Computed values

Crystal, Symmetry, System, Functional, Remark, Result
monoclinic HfO2, "P21/c, #14", "F(O)–C(O) center, charge +2, spin 1/2, on the O site with 3 Hf at a mean 2.08 Å and the O site with 3 Hf at a mean 2.08 Å, about C1 symmetry, nucleus: O with 1 C at 1.45 Å and 3 Hf at 2.20 to 2.21 Å, 1.45 Å from the atom with the most spin", DD-PBE0 on HSE06 geometries, -, isotropic part of the ¹⁷O hyperfine tensor -11.0 MHz; ¹⁷O axial hyperfine parameter b with A∥ = a + 2b -12.4 MHz; C_Q(¹⁷O) -7.24 MHz; net unpaired spin inside the atomic Voronoi polyhedron 0.075 electrons
quartz (O2Si), "P3221, #154", "Fe(Si), charge +1, spin 3/2, about C2 symmetry, nucleus: O with 1 Fe at 1.69 Å and 1 Si at 1.69 Å, 1.69 Å from the atom with the most spin, mean of 2 alike", DD-PBE0 on HSE06 geometries, -, isotropic part of the ¹⁷O hyperfine tensor -19.2 MHz; ¹⁷O axial hyperfine parameter b with A∥ = a + 2b 18.5 MHz; C_Q(¹⁷O) -10.2 MHz; net unpaired spin inside the atomic Voronoi polyhedron -0.181 electrons
alpha-Al2O3, -, "V(O)–V(O) center, charge -1, spin 1/2, about Ci symmetry, nucleus: O with 4 Al at 1.84 to 1.99 Å, 3.97 Å from the atom with the most spin, mean of 2 alike", DD-PBE0 on HSE06 geometries, -, isotropic part of the ¹⁷O hyperfine tensor -42.3 MHz; ¹⁷O axial hyperfine parameter b with A∥ = a + 2b -3.09 MHz; C_Q(¹⁷O) 2.50 MHz; net unpaired spin inside the atomic Voronoi polyhedron 0.024 electrons
bixbyite In2O3, -, "Ni(In), charge -1, spin 1, on the In site with 6 O at a mean 2.18 Å, about S6 symmetry, nucleus: O with 4 In at 2.13 to 2.23 Å, 4.55 Å from the atom with the most spin, mean of 6 alike", HSE, -, isotropic part of the ¹⁷O hyperfine tensor -0.48 MHz; ¹⁷O axial hyperfine parameter b with A∥ = a + 2b -0.20 MHz; C_Q(¹⁷O) 1.52 MHz; asymmetry parameter of the electric-field-gradient (EFG) tensor 0.60; net unpaired spin inside the atomic Voronoi polyhedron 0.002 electrons; integrated p spin density inside the atomic PAW sphere 0.001 electrons
zircon-type HfO4Si, -, "H(i)–V(O) center, charge -2, spin 1/2, about C1 symmetry, nucleus: O with 1 Si at 1.72 Å and 2 Hf at 2.09 to 2.21 Å, 3.79 Å from the atom with the most spin", r2SCAN on HSE06 geometries, in a test radical the isotropic part was over 25% off the all-electron value, isotropic part of the ¹⁷O hyperfine tensor -26.1 MHz; ¹⁷O axial hyperfine parameter b with A∥ = a + 2b -2.70 MHz
monoclinic Ga2O3, -, "V(Ga)–F(O) center, charge +1, spin 3/2, on the Ga site with 4 O at a mean 1.84 Å and the O site with 3 Ga at a mean 1.91 Å, about Cs symmetry, nucleus: O with 3 Ga at 1.85 to 1.96 Å, 2.53 Å from the atom with the most spin, mean of 2 alike", DD-PBE0 on HSE06 geometries, the ground state is unsure, isotropic part of the ¹⁷O hyperfine tensor -7.89 MHz; ¹⁷O axial hyperfine parameter b with A∥ = a + 2b -4.94 MHz; C_Q(¹⁷O) 4.62 MHz; net unpaired spin inside the atomic Voronoi polyhedron 0.080 electrons
HfZrO4, Pc, "Al on Hf's site next to a vacancy of O, polar orthorhombic phase, Hf and Zr in alternate (001) planes, charge 0, spin 1/2, on the O site with 2 Hf and 2 Zr at a mean 2.19 Å, about C1 symmetry, nucleus: O with 1 Al at 2.01 Å, 2 Zr at 2.19 to 2.46 Å and 1 Hf at 2.21 Å, 2.21 Å from the atom with the most spin", PBEsol on HSE06 geometries, -, isotropic part of the ¹⁷O hyperfine tensor -7.15 MHz; ¹⁷O axial hyperfine parameter b with A∥ = a + 2b -1.97 MHz; C_Q(¹⁷O) -1.20 MHz; net unpaired spin inside the atomic Voronoi polyhedron 0.034 electrons
monoclinic GaInO4Zn, "P2/m, #10", "N(O)–Li(Zn) center, Ga and Zn ordered in rows, charge +3, spin 1/2, on the O site with 2 Ga and 2 Zn at a mean 1.99 Å, about C1 symmetry, nucleus: O with 1 N at 1.38 Å and 2 Ga at 2.00 to 2.11 Å, 1.38 Å from the atom with the most spin", r2SCAN on HSE06 geometries, in a test radical the isotropic part was over 25% off the all-electron value, isotropic part of the ¹⁷O hyperfine tensor -20.7 MHz; ¹⁷O axial hyperfine parameter b with A∥ = a + 2b -20.4 MHz